DFT results

When free-standing BiOCl monolayer with Bi at the O site is calculated with r²SCAN+rVV10 (remark: such values missed their lab check), the (-/2-) CTL above the VBM is 3.50 eV, the (-/2-) CTL below the CBM is -0.31 eV and the charge-state transition energy E(-1/-2) on the absolute vacuum scale is -4.21 eV.
When the F interstitial in alpha-quartz SiO₂ (P3₂21, no. 154) is calculated with DD-RSH-CAM (remark: a lower state may be missing; the host's gap may be too wide; this method missed its lab check), the acceptor ionization energy (0/-) is 4.43 eV and the (0/-) CTL below the CBM is 6.49 eV.